Simulation summary

LDA run on Ce:ZrO2 in the antipolar Pbca phase, 3.12 cation% Ce, no applied stress, one SQS realization with cell contents Zr31CeO64 (remark: not checked against measurements) finished: energy relative to the polar Pca21 phase = -11.7 meV per formula unit
r²SCAN+rVV10//rev-vdW-DF2 run on reaction TiH(N(CH3)2)2Cl* → Ti(N(CH3)2)2Cl* + H* on Al-terminated γ-TiAl(110) (remark: this method puts whole depositions too far uphill; the slab's lower magnetic state isn't used) finished: reaction energy (each species adsorbed separately) = -0.12 eV
RPBE//rev-vdW-DF2 run on Ti(CH3)/TiN(100) with mixed N/Ti termination (remark: the same calculation in rev-vdW-DF2 missed its lab check) finished: formation energy (against Ti(s), CH4(g) and H2(g)) = 2.43 eV
DD-PBE0 run on chlorine incorporated in place of oxygen in an amorphous In-Ga-O network (In-to-Ga ratio of 2 to 1) (remark: a learned potential made the glass; not checked against measurements; some sites trap no further electrons; some of its traps are shallow in r2SCAN, and may ionise in a larger cell) finished: standard deviation over sites of the transition level (+1/-1) = 0.31 eV
ωB97M-V/SMD//B3LYP-D4 run on breaking of the Ga-P bond in a cluster model of GaP, GaCl2(H2O)-PH2, on reaction with H3PO4 in the aqueous phase, microsolvated by 3 extra waters, 1 mol/L etchant, metal binds the entering ligand first (remark: this method missed its lab check; the metal has fewer neighbors than in many solids, so may react far more easily than its film; the metal may hold too few waters; ωB97M-V's barriers on metals are below measured ones) finished: Gibbs energy barrier at 25 °C (largest rise from the reactants or any minimum reached first) = 49.9 kJ/mol, log10 of the Eyring rate per bond in s⁻¹ (25 °C, 1 mol/L of etchant) = 4.1
B3LYP-D4/C-PCM run on first transition state in the aqueous cleavage of the Si-O bond of Si(CH3)(OH)2-OSiH3 (a cluster model of a low-k organosilicate) by HF, 3 further explicit waters, etchant at 1 mol/L, associative path; at this point: Si-F forms and H transfer finished: Si-O distance (bond to the leaving group) = 1.698 Å, magnitude of the imaginary frequency = 166 cm-1, Si-F distance (forming bond) = 2.156 Å, angle between the forming bond and the bond to the leaving group = 173 degrees
r²SCAN+rVV10 run on 1T-PtSe2 (monolayer, free-standing), defect: Ti adatom (remark: the same atoms are lower as another defect; not checked against measurements) finished: binding energy of the free neutral atom to the sheet (positive if bound) = 5.01 eV
HSE06 ΔSCF on r²SCAN geometries run on alpha-Al2O3 (R-3c, #167), vacancy on the oxygen sublattice neighboring fluorine at the oxygen position, charge -1, atom: F with 3 Al at 1.73 to 2.14 Å, part of the defect (remark: such values missed their lab check, which had only other elements) finished: core-level F 1s binding-energy shift (relative to F on O's site at charge +1) = -2.26 eV
harmonic transition-state theory on optB88-vdW//rev-vdW-DF2 run on Cl loss from cyclic CH(SiCl)CHCHCHCH* to cyclic CH(Si)CHCHCHCH* and adsorbed Cl on Si-terminated TaSi2(10-12) (remark: the same calculation in rev-vdW-DF2 missed its lab check on barriers) finished: log10 of the forward rate constant in s⁻¹ (200 °C) = 7.8, log10 of the forward rate constant in s⁻¹ (300 °C) = 8.6, log10 of the forward rate constant in s⁻¹ (400 °C) = 9.1, log10 of the backward rate constant in s⁻¹ (300 °C, per site at unit coverages) = 4.8
RPBE run on single Ru adatom on one pseudomorphic layer of Ni grown on Co(0001) (remark: not checked against measurements; the added element's arrangement is assumed) finished: hopping diffusion barrier in the easiest direction = 0.115 eV
r2SCAN run on InP (F-43m, #216), Se_P at the (110) APB, with an in-plane translation away from the ideal structure, q = +1 (remark: not checked against measurements) finished: segregation energy (on the site nearest the fault plane, negative if bound) = 0.582 eV, segregation energy (on the lowest site near the fault, negative if bound) = -0.026 eV
PBEsol run on a single Mo adatom on one layer of pseudomorphic Ir on Rh(111) (remark: the added element's arrangement is assumed) finished: distance to the nearest Ir atom (at the easiest hop's saddle) = 2.28 Å, height above the clean surface's outermost atom (at the easiest hop's saddle) = 1.78 Å, Bader charge (at the easiest hop's saddle) = 0.76 e, magnitude of its Hirshfeld spin moment (at the easiest hop's saddle) = 0.00 μB
HSE06 on r²SCAN+rVV10 geometries run on monoclinic (P21/c) Hf0.5Zr0.5O2 where V occupies 6.25% of the cation sites and N occupies 3.12% of the anion sites, no applied stress, one SQS realization with cell contents Hf15Zr15V2O62N2 (remark: not checked against measurements) finished: highest filled level relative to the polar Pca21 phase's (aligned at the anions) = -0.05 eV, lowest empty level relative to the polar Pca21 phase's (aligned at the anions) = 0.14 eV
TASK on r²SCAN geometries run on 4H-SiC (P63mc) with N on 0.781% of the C sites (3.8×10²⁰ cm⁻³), periodic array of neutral dopants, site beside 4 Si (hexagonal), at the undoped r2SCAN lattice, site symmetry 3m, no spin-orbit coupling (remark: the same calculation in HSE06 missed its lab check; another form is close in energy, and other methods may prefer it) finished: optical effective mass (undoped host with as many electrons in rigid bands) = 0.391 m_e, unscreened plasma energy (undoped host with as many electrons in rigid bands) = 1.15 eV
harmonic transition-state theory on rev-vdW-DF2 run on reaction Mo((CH3)3CN)2(N(CH3)2)2* → Mo(CH3C(CH2)(CH3)N)((CH3)3CN)(N(CH3)2)2* + H* on Mo(110) precovered with 9.1 H per nm², simulation cell of 1.75 nm² in the surface plane (remark: this method missed its lab check on clean surfaces' barriers; may be too fast, as any rise to the separated fragments isn't counted) finished: log10 of the forward rate constant in s⁻¹ (200 °C) = 4.0, log10 of the forward rate constant in s⁻¹ (300 °C) = 5.5, log10 of the forward rate constant in s⁻¹ (400 °C) = 6.5, log10 of the reaction probability per collision from the gas (300 °C, if the layer doesn't block it) = 0.0
HSE06-D3(BJ)//r²SCAN+rVV10 run on Si(100)-(2×1), with one H on each dimer atom, reaction Si-H* + Hf(MeCp)2Me(OMe) → Si-Hf(MeCp)2(OMe)* + CH4 (ligand exchange on a hydrogen-ended surface), 1.18 nm² cell (remark: not checked against measurements) finished: activation barrier (from the adsorbed state) = 1.27 eV, transition-state energy (relative to the separated reactants) = 0.45 eV, reverse barrier (from the adsorbed products) = 1.36 eV